First-principles data

Formula, Space group, Case, Functional, Remark, Result, lab value
MgAlCH, "P4/mmm, No. 123", "ε_[110] = +1.5%, uniaxial", DFT (PBEsol), -, volume 9.9 Å³/atom, -
ordered Hf₀.₂Zr₀.₈N, "I4/m, No. 87", "+3.6% (100) biaxial strain, out-of-plane dimension fixed", DFT (PBE), -, mean distance to the nearest neighbour 2.289 Å; shortest distance from N to its first shell of neighbours 2.261 Å; longest distance from N to its first shell of neighbours 2.406 Å, -
rutile chromium dioxide, -, -, SCAN, -, magnetic moment 0.67 μB/atom, "saturation moment per atom = 0.67 μB (rutile, magnetization)"
La2Ti2O7, Cmc21, "-2.25% biaxial strain in the (001) plane, other dimensions held", rev-vdW-DF2, -, electron effective mass 1.38 m_e, -
BiScAl₂O₆ (bismuth scandium aluminum oxide), "I4̄2m, No. 121", -, DFT (PBEsol), -, electron effective mass 0.31 m_e, -
C1 Ge1 Sn2, "Cm, No. 8", -, r2SCAN meta-GGA, -, formation energy 0.54 eV/atom, -
Ag-In-Sn compound AgInSn, "Amm2, No. 38", -, PET-OMat-S (machine-learned potential), doubtful: it relaxed to a cell whose proportions differ from the given one's by over 8%, shear modulus (Hill average) 12.56 GPa; Young's modulus (Hill average) 34.53 GPa; Poisson's ratio (Hill average) 0.374; longitudinal speed of sound in a polycrystal 2.812 km/s; transverse speed of sound in a polycrystal 1.261 km/s; elastic Debye temperature 147.0 K, -
SnCd3Se2Te2, C2/m, +1% biaxial strain in the (001) plane, DFT (PBEsol), -, lattice constant a 13.95 Å; lattice constant b 4.224 Å; lattice constant c 7.138 Å; density 6.982 g/cm³; mean distance to the nearest neighbour 2.855 Å; shortest distance from Sn to its first shell of neighbours 2.942 Å, -